DFT results

Compound	Space group	System	Method	Remark	Isotropic ⁴³Ca hyperfine coupling a [MHz]	Anisotropic ⁴³Ca hyperfine constant b (A∥ = a + 2b) [MHz]
aluminum nitride (AlN)	-	C_{N}–Ca_{Al} complex, charge -1, spin 1/2, about C3v symmetry, nucleus: Ca with 3 N at 2.19 to 2.20 Å and 1 C at 2.25 Å, part of the defect, 2.25 Å from the atom with the most spin	PBEsol on HSE06 geometries	the isotropic part lacks core polarization	-49.7	-8.25
gallium nitride (GaN)	-	Ca_{Ga}–Si_{Ga} complex, charge +1, spin 1/2, about C1 symmetry, nucleus: Ca with 4 N at 2.20 to 2.26 Å, part of the defect, 2.26 Å from the atom with the most spin	r2SCAN on HSE06 geometries	the isotropic part lacks core polarization	-6.01	-6.21
β-Ga2O3	C2/m	Ca_{Ga}–Zr_{Ga} complex, charge +1, spin 1/2, on the Ga site with 6 O at a mean 2.00 Å and the Ga site with 6 O at a mean 2.00 Å, about C1 symmetry, nucleus: Ca with 6 O at 2.15 to 2.31 Å, part of the defect, 2.29 Å from the atom with the most spin	DD-PBE0 on HSE06 geometries	the isotropic part lacks core polarization	2.33	-0.43
corundum (Al2O3)	-	Ca_{Al}–N_{O} complex, charge +1, spin 1/2, about C1 symmetry, nucleus: Ca with 5 O at 2.09 to 2.50 Å and 1 N at 2.40 Å, part of the defect, 2.4 Å from the atom with the most spin	HSE06	this charge is never the stable one; the isotropic part lacks core polarization	1.26	-0.15